crystal & space group & case & method & remark & result \\
\hline
GaAl(BO3)2 & R-3 & (10-11) surface, ending in half a plane of Ga over O, from the bulk band edges & hybrid DFT (HSE06) & - & CBM depth below vacuum 3.0 eV \\
Hf3TaN & Pm-3m & (111) surface, ending in Hf3Ta over N & DFT (r2SCAN) & - & work function φ 4.6 eV \\
Au3SbS3 & R3c & As on S's site & r2SCAN with HSE06 band edges & - & (1+/0) defect level above the top of the valence band 0.49 eV; (1+/0) defect level below the bottom of the conduction band 1.51 eV; (0/1-) defect level above the top of the valence band 0.96 eV; (0/1-) defect level below the bottom of the conduction band 1.05 eV \\
CrFe3Al2 & Cmmm & (021) surface, ending in half a plane of Al over Fe & DFT (r2SCAN) & - & surface energy γ 2.4 J m-2 \\
Al2SiTe & I-42d & Si on Te's site, in the growth that favours it most & r2SCAN+rVV10 with HSE06 band edges & - & charge-state 0 formation energy (E_F at the VB maximum) 2.57 eV; charge-state -1 formation energy (E_F at the VB maximum) 2.67 eV; charge-state -2 formation energy (E_F at the VB maximum) 3.12 eV \\
NbS2Cl2(110) slab & C2/m & outermost layer Cl, subsurface S & r2SCAN+rVV10 & - & surface energy γ 0.3 J m-2 \\
Ag3BiS3(11-20) slab & R3c & outermost layer Ag, subsurface AgS2, from the bulk band edges & hybrid DFT (HSE06) & - & E_vac − E_VBM 5.4 eV \\
cubic perovskite cesium germanium tribromide(221) slab & - & outermost layer a half layer of GeBr2, subsurface CsBr & r2SCAN+rVV10 & - & half the trace of the mean surface stress tensor (tensile positive) -0.1 N/m \\
Y2Mo3O12 & Pba2 & Ce on Y's site, site 4c at 0.01 0.19 0 & r2SCAN with HSE06 band edges & - & unpaired electron count at charge +1 0.00; unpaired electron count at charge 0 1 \\
palladium dioxide(100) slab & Pnnm & outermost layer O, subsurface Pd & DFT (r2SCAN) & - & surface energy γ 1.6 J m-2 \\
indium phosphide & - & selenium–vacancy complex (Se_P–V_In) & hybrid DFT (HSE06) & Se_P–v_In can rearrange into a lower defect; another spin is within 0.1 eV & spin magnetic moment in the 0 charge state 0 Bohr magnetons \\
NaSrBO3 & P21/c & (100) surface, ending in O over O and NaSrB, from the bulk band edges & hybrid DFT (HSE06) & - & E_vac − E_VBM 6.4 eV \\